Computed values

Within PET-OMAD-S (machine-learned potential), cubic BAs is found to have an isotropic average of the lattice thermal conductivity tensor at room temperature of 761.7 W m-1 K-1 and a lattice thermal conductivity (κ_xx + κ_yy + κ_zz)/3 at room temperature with one isotope per element of 831.0 W m-1 K-1. Experiment gives it a thermal conductivity of 1180 W/(m K) (zincblende, single crystal, 298 K, isotopically pure 11B, highest of many spots, time-domain thermoreflectance).
Within PET-MAD-S 1.6+D3(BJ) (machine-learned potential), NaLi2Sb (No. 225) is found to have an isotropic average of the lattice thermal conductivity tensor at room temperature of 6.274 W m-1 K-1 and a lattice thermal conductivity (κ_xx + κ_yy + κ_zz)/3 at room temperature with one isotope per element of 6.628 W m-1 K-1.